{"formula": "(110) surface of molybdenum with a 2×1 superstructure of oxygen in threefold hollows at half-monolayer coverage", "case": "surface Mo atom (bonded to 2 O and 10 Mo, and to Si of the adsorbate; 1.1 Å below the adsorbate-free surface's top heavy atom) beside intact adsorbed Si2H6, surface coverage 0.89 nm⁻²", "xc": "r2SCAN+rVV10", "remark": "partly dissociated, with a bond stretched by over 18%", "r(Mo-O) [Å]": 2.05, "shortest Mo–Mo bond length [Å]": 2.65, "longest Mo–Mo bond [Å]": 3.18, "Mo–Si bond length to the adsorbate [Å]": 3.00}
{"formula": "hydroxylated α-Al₂O₃(0001) termination with 15.3 μ-OH/nm²", "case": "Mo atom (in Cl3HMoO; bonded to O and 3 Cl, and to O of the surface) of the adsorbed product of the step O-MoCl4* + H2O → O-MoCl3(OH)* + HCl (earlier: MoCl5 binds at O-H and loses Cl as HCl), surface coverage 0.73 nm⁻²", "xc": "r2SCAN+rVV10", "remark": "the product may have lower forms", "r(Mo-O) [Å]": 1.92, "minimum bond distance r_min(Mo–Cl) [Å]": 2.30, "largest bond length d(Mo–Cl) [Å]": 2.37, "length of the Mo-O bond to the substrate [Å]": 1.73, "height above the topmost non-hydrogen atom of the adsorbate-free surface [Å]": 2.2}